Simulation summary

1. orthorhombic KCuUS3 (space group Cmcm), (010) surface plane, outermost layer K, subsurface 2 S: r2SCAN outward displacement of the outermost K atoms relative to the slab centre -0.41 Å
2. Sc0.1Ga0.9TaO4 (space group P2/c), disordered solid solution: HSE06 calculated SOC-corrected band gap 5.18 eV, calculated minimum direct energy gap 5.48 eV, calculated bandgap bowing coefficient b 0.66 eV